DFT results

intermetallic HoIrIn (space group P-62m, hexagonal) was studied in r2SCAN meta-GGA, where its R at λ = 450 nm equals 49 %, its R at λ = 550 nm equals 45 %, its R at λ = 633 nm equals 51 % and its R at λ = 650 nm equals 54 %. intermetallic ZrIr4Zn2Sn (space group P4/mmm, tetragonal) was studied in r2SCAN meta-GGA, where its R at λ = 450 nm equals 53 %, its R at λ = 550 nm equals 50 %, its R at λ = 633 nm equals 52 % and its R at λ = 650 nm equals 52 %. Within r2SCAN+rVV10, SrPtSb2 (strontium platinum antimonide) (space group Cmcm, orthorhombic) is found to have a R at λ = 450 nm of 44 %, a R at λ = 550 nm of 45 %, a R at λ = 633 nm of 48 % and a R at λ = 650 nm of 49 %. Within r2SCAN meta-GGA, La2Y2Si2O (space group I4/mmm) is found to have a R at λ = 450 nm of 40 %, a R at λ = 550 nm of 41 %, a R at λ = 633 nm of 45 % and a R at λ = 650 nm of 45 %. Ca2Pd6InB (space group C2/m) was studied in r2SCAN meta-GGA, where its R at λ = 450 nm equals 56 %, its R at λ = 550 nm equals 57 %, its R at λ = 633 nm equals 57 % and its R at λ = 650 nm equals 55 %. intermetallic CuAu8In2 (space group Immm, orthorhombic) was studied in r2SCAN meta-GGA, where its R at λ = 450 nm equals 60 %, its R at λ = 550 nm equals 65 %, its R at λ = 633 nm equals 76 % and its R at λ = 650 nm equals 78 %. Within r2SCAN meta-GGA, intermetallic Nb2Zn (space group P4_2/mnm, tetragonal) is found to have a R at λ = 450 nm of 56 %, a R at λ = 550 nm of 63 %, a R at λ = 633 nm of 66 % and a R at λ = 650 nm of 67 %. Within r2SCAN meta-GGA, intermetallic CaZn2In (space group Pmma, orthorhombic) is found to have a R at λ = 450 nm of 65 %, a R at λ = 550 nm of 67 %, a R at λ = 633 nm of 66 % and a R at λ = 650 nm of 66 %.